DFT results

* orthorhombic Na4 Se4 Ti1 (space group Pnma): r²SCAN+rVV10 with independent particles and HSE06's gap, at long wavelengths static birefringence Δn (IPA) 0.036, zero-frequency IPA refractive index n(0) 2.19
* tetragonal Ca3 Li1 N4 Nb1 (space group I41/a): r²SCAN with independent particles and HSE06's gap, at long wavelengths static birefringence Δn (IPA) 0.084, zero-frequency IPA refractive index n(0) 2.24